Simulation summary

When an unsupported Ø 0.63 nm nanowire with [100] axial orientation, made of Pt₂Si in I4/mmm, no. 139 (8-atom Pt₅Si₃ repeat unit, axial transport at 300 K) is calculated with PBEsol + non-self-consistent spin-orbit coupling on rescaled r2SCAN geometries (remark: not checked against measurements; partly reconstructed from the ideal cut; very sensitive to the Fermi level), the ballistic conductance is 1.03 G₀, the ballistic conductance per cross-sectional area is 0.257 ×10¹⁵ S/m², the ratio to the bulk's ballistic conductance per area is 0.535 and the ratio to the bulk's conductivity (at the same constant relaxation time) is 0.199.
We ran r²SCAN on an unsupported Ø 0.98 nm nanowire with [0001] axial orientation, made of IrAl₃ in P6₃/mmc, no. 194 (38-atom Al₂₈Ir₁₀ repeat unit, axial transport at 300 K) (remark: not checked against measurements; partly reconstructed from the ideal cut; magnetic here, unlike the bulk, perhaps spuriously; another spin state competes) and found that its ballistic conductance is 5.00 G₀, its ballistic conductance per cross-sectional area is 0.517 ×10¹⁵ S/m², its ratio to the bulk's ballistic conductance per area is 1.55, its ratio to the bulk's conductivity (at the same constant relaxation time) is 1.21 and its share of the ballistic conductance in the majority spin channel is 51 %.
When a free-standing 0.46 nm diameter [0001] nanowire of Re in P63/mmc (5 atoms per repeat, 300 K, current along the wire) is calculated with r²SCAN (remark: not checked against measurements; the relaxation wasn't fully converged; magnetic here, unlike the bulk, perhaps spuriously; a lower magnetic state may have been missed), the ballistic conductance (Fermi level shifted by -0.2 eV) is 0.709 G₀, the ballistic conductance (Fermi level shifted by -0.1 eV) is 0.360 G₀, the ballistic conductance (Fermi level shifted by +0.1 eV) is 0.669 G₀ and the ballistic conductance (Fermi level shifted by +0.2 eV) is 2.72 G₀.